Compound	Space group	Functional	Result
La3Tl2Sn5	Cmmm	DFT-r2SCAN	plasma frequency 3.94 eV; rms Fermi velocity 5.47 ×10⁵ m/s; resistivity times mean free path 19.1 ×10⁻¹⁶ Ω m²; lowest plasma frequency 3.10 eV; highest plasma frequency 4.31 eV; resistivity times mean free path along best axis 16.4 ×10⁻¹⁶ Ω m²
Ba2LaF8	No. 71	DFT-r2SCAN	plasma frequency 0.36 eV; rms Fermi velocity 0.49 ×10⁵ m/s; resistivity times mean free path 217 ×10⁻¹⁶ Ω m²; lowest plasma frequency 0.22 eV; highest plasma frequency 0.52 eV; resistivity times mean free path along best axis 116 ×10⁻¹⁶ Ω m²
Mn2GaAl	No. 123	DFT-r2SCAN	plasma frequency 3.73 eV; rms Fermi velocity 4.65 ×10⁵ m/s; resistivity times mean free path 17.7 ×10⁻¹⁶ Ω m²; lowest plasma frequency 2.93 eV; highest plasma frequency 4.95 eV; resistivity times mean free path along best axis 10.3 ×10⁻¹⁶ Ω m²
V6Zn	No. 148	DFT-r2SCAN	plasma frequency 2.58 eV; rms Fermi velocity 1.86 ×10⁵ m/s; resistivity times mean free path 15.1 ×10⁻¹⁶ Ω m²; lowest plasma frequency 2.22 eV; highest plasma frequency 3.17 eV; resistivity times mean free path along best axis 9.98 ×10⁻¹⁶ Ω m²
La5Au2Sb	No. 140	DFT-r2SCAN	plasma frequency 2.19 eV; rms Fermi velocity 2.46 ×10⁵ m/s; resistivity times mean free path 27.4 ×10⁻¹⁶ Ω m²; lowest plasma frequency 1.77 eV; highest plasma frequency 2.37 eV; resistivity times mean free path along best axis 24.0 ×10⁻¹⁶ Ω m²
RhAl2	No. 227	DFT-r2SCAN	plasma frequency 3.88 eV; rms Fermi velocity 4.89 ×10⁵ m/s; resistivity times mean free path 16.4 ×10⁻¹⁶ Ω m²
TaCo3Zn2	No. 65	DFT-r2SCAN	plasma frequency 3.13 eV; rms Fermi velocity 3.99 ×10⁵ m/s; resistivity times mean free path 20.8 ×10⁻¹⁶ Ω m²; lowest plasma frequency 1.65 eV; highest plasma frequency 3.95 eV; resistivity times mean free path along best axis 13.3 ×10⁻¹⁶ Ω m²
Nb2V3Mo6	No. 12	DFT-r2SCAN	plasma frequency 5.86 eV; rms Fermi velocity 5.79 ×10⁵ m/s; resistivity times mean free path 9.06 ×10⁻¹⁶ Ω m²; lowest plasma frequency 5.02 eV; highest plasma frequency 7.01 eV; resistivity times mean free path along best axis 6.50 ×10⁻¹⁶ Ω m²
Bi9I2	P21/m	r²SCAN+rVV10	plasma frequency 2.15 eV; rms Fermi velocity 4.96 ×10⁵ m/s; resistivity times mean free path 56.2 ×10⁻¹⁶ Ω m²; lowest plasma frequency 1.41 eV; highest plasma frequency 2.50 eV; resistivity times mean free path along best axis 42.1 ×10⁻¹⁶ Ω m²
Sc5In4	P63/mcm	DFT-r2SCAN	plasma frequency 1.89 eV; rms Fermi velocity 2.20 ×10⁵ m/s; resistivity times mean free path 33.6 ×10⁻¹⁶ Ω m²; lowest plasma frequency 1.67 eV; highest plasma frequency 2.25 eV; resistivity times mean free path along best axis 23.8 ×10⁻¹⁶ Ω m²
HfW2Fe9	No. 166	DFT-r2SCAN	plasma frequency 2.73 eV; rms Fermi velocity 2.60 ×10⁵ m/s; resistivity times mean free path 18.6 ×10⁻¹⁶ Ω m²; lowest plasma frequency 2.69 eV; highest plasma frequency 2.75 eV; resistivity times mean free path along best axis 17.9 ×10⁻¹⁶ Ω m²
Sr8P2N3	No. 12	r²SCAN+rVV10	plasma frequency 0.92 eV; rms Fermi velocity 2.94 ×10⁵ m/s; resistivity times mean free path 208 ×10⁻¹⁶ Ω m²; lowest plasma frequency 0.76 eV; highest plasma frequency 1.07 eV; resistivity times mean free path along best axis 127 ×10⁻¹⁶ Ω m²
Sr2CuZn4Ge3	No. 115	DFT-r2SCAN	plasma frequency 4.05 eV; rms Fermi velocity 6.54 ×10⁵ m/s; resistivity times mean free path 20.8 ×10⁻¹⁶ Ω m²; lowest plasma frequency 2.93 eV; highest plasma frequency 4.51 eV; resistivity times mean free path along best axis 16.6 ×10⁻¹⁶ Ω m²
GeP	P-3m1	r²SCAN+rVV10	plasma frequency 2.88 eV; rms Fermi velocity 5.88 ×10⁵ m/s; resistivity times mean free path 37.2 ×10⁻¹⁶ Ω m²; lowest plasma frequency 2.83 eV; highest plasma frequency 2.97 eV; resistivity times mean free path along best axis 36.6 ×10⁻¹⁶ Ω m²
La2RuZn3	No. 166	DFT-r2SCAN	plasma frequency 4.16 eV; rms Fermi velocity 4.00 ×10⁵ m/s; resistivity times mean free path 12.4 ×10⁻¹⁶ Ω m²; lowest plasma frequency 3.54 eV; highest plasma frequency 4.44 eV; resistivity times mean free path along best axis 11.4 ×10⁻¹⁶ Ω m²
Mg6Pd	No. 63	DFT-r2SCAN	plasma frequency 5.59 eV; rms Fermi velocity 8.50 ×10⁵ m/s; resistivity times mean free path 14.5 ×10⁻¹⁶ Ω m²; lowest plasma frequency 4.81 eV; highest plasma frequency 6.18 eV; resistivity times mean free path along best axis 12.6 ×10⁻¹⁶ Ω m²